First-principles data

formula & space group & system & theory & remark & r_min(Ge–B), charge state q = +1 [Å] & Ge displacement from the ideal lattice site, charge state +1 [Å] & r_min(Ge–B), charge state q = 0 [Å] & Ge displacement from the ideal lattice site, charge state 0 [Å] \\
\hline
zinc-blende boron monophosphide & F-43m, cubic & Ge_P defect & DD-RSH-CAM & this charge state isn't settled & 2.01 & 0.06 & 2.03 & 0.03 \\